First-principles data

- InAlTe3 (Cc), Cd substituting for Al, 1 in 6: RS-DDH calculated largest spacing between adjacent energy levels near the Fermi level 0.931 eV, net spin magnetization integrated over the cell 1 μB, highest spin magnetic moment among all atomic sites 0.271 μB
- Ca$_4$N$_2$Se (Cmcm), Br-on-Se substitution, 1 of 4 replaced: r²SCAN calculated largest spacing between adjacent energy levels near the Fermi level 0.588 eV, calculated ε(lowest unoccupied) − ε(highest occupied) 0.000 eV